Computed values

| Crystal | Case | Method | Remark | Result |
|---|---|---|---|---|
| Si(100)-(2×1):H with one H on each dimer atom | etch step Cl2(g) → Cl (on its neighbour Si) + Cl (on the site's own Si), with the surface's Si-Si (the named bond) parted (the first reaction of Cl2 near the Si-Si dimer bond of (*Si)2(*SiH)SiH), periodic surface cell, 1.18 nm² in area | HSE06-D3(BJ)//r2SCAN+rVV10 with a ωB97M-V cluster correction | r2SCAN+rVV10 missed its lab check on barriers; another bond may react more easily | barrier height measured from the adsorbed state 0.84 eV; saddle-point energy relative to the separated reactants 0.63 eV; E_a,rev 4.23 eV; max_(i<j) (E_j − E_i) along the reaction path 0.84 eV |
| hydroxylated α-cristobalite SiO2(101) (4.9 OH/nm², single silanols) | etch step (*O)3Si(NH2) + HF(g) + H2O(g) → (*O)2SiF(NH2) + *OH + H2O(g) (HF breaking the Si-O back bond, with H2O as the proton's relay), simulation box with 1.63 nm² in-plane area | RPBE//r2SCAN+rVV10 | r2SCAN+rVV10 missed its lab check on barriers | barrier height ΔE‡ above the adsorbed pre-reaction complex 1.39 eV; saddle-point energy relative to the separated-reactant asymptote 0.68 eV; backward activation energy E_a,b (adsorbed products as reference) 0.04 eV |